Simulation summary

DFT-r2SCAN gives Sb replacing Si (Sb_Si) (site 5 of 6) in Sn2Ge2Si3 (P1) (1 in 12) a lattice constant a of 4.190 Å, a b lattice parameter of 7.168 Å, a lattice parameter c of 12.37 Å, an average bond length at the dopant site (4 nearest neighbors) of 2.711 Å and a per-atom volume change ΔV/V_0 of 2.371 %.
DFT-HSE06 gives a BaOsF6(11-20) slab (R-3) (7.5 Å film) an electron affinity χ of 4.36 eV.
vdW-DF-cx gives Zn replacing Cu (Zn_Cu) in CuAsO4 (I-4) (1 in 4) (remark: doubtful: a missing or small moment may come from starting with too little spin, or none) a net magnetic moment of the simulation cell (spin only) of 0.000 μB and a maximum local spin moment of 0.000 μB.
DFT-HSE06 predicts that a Ge5Si(010) slab (P2_1/m) (4.0 Å film, hydrogen-capped) has a calculated smallest valence-to-conduction band gap at the same k-point of 2.773 eV and a surface formation energy with respect to the bulk and H2 molecules of 0.239 J/m2.